HF/β-Si₃N₄(0001) (adsorbed amount 1.3 nm⁻², surface groups before adsorption: 6.0 F/nm² and 6.0 NH/nm²) (simulation cell with a 1.50 nm² cross-section parallel to the surface) was studied in rev-vdW-DF2//r²SCAN+rVV10 (remark: a rebuilt layer, which a real surface needn't reach), where its vacuum level offset between the modified and unmodified surfaces (modified minus unmodified), referenced to the bulk-like region of the slab equals -0.23 eV.
Within harmonic transition-state theory on optB88-vdW//rev-vdW-DF2, the reaction Mo(C6H6)2* → Mo(C6H6)* + C6H6* on Mo(110) precovered with 9.1 CO per nm² (1.75 nm² cell) (remark: the same calculation in rev-vdW-DF2 missed its lab check on clean surfaces' barriers; the program warned about an electronic state; the barrier may be too high, as the path starts above the reactants' lowest state; the path may rise further; only an estimate, as no saddle converged; may be too fast, as any rise to the separated fragments isn't counted) is found to have a log10 k_fwd (s⁻¹) at 200 °C of 2.9, a log10 k_fwd (s⁻¹) at 300 °C of 4.5 and a log10 k_fwd (s⁻¹) at 400 °C of 5.7.
a free-standing (100) film of 2 cation layers cut from antipolar orthorhombic (Pbca) ZrO2 (indexed on a 10.1 × 5.3 × 5.1 Å cell, bare) was studied in r²SCAN+rVV10 (remark: not checked against measurements; it may have no barrier to the lower form; only metastable), where its surface energy per unit area (mean of both faces) equals 1.95 J/m2, its relative energy with the bulk monoclinic (P21/c) phase set to zero equals 1647.9 meV per cation, its ΔE above the lowest-energy configuration found for the same film equals 314 meV per cation and its magnitude of the vacuum-level step across the film equals 0.00 eV.
Within ωB97M-V with measured sublimation enthalpies and rev-vdW-DF2's formation energy of the solid, the reaction TiBr₄(gas) + 2 SiH₃Cl(gas) ⟶ TiSi₂(solid) + 4 HBr(gas) + 2 HCl(gas) (remark: this method missed its lab check) is found to have an enthalpy change of the reaction at 298 K of 3.13 eV.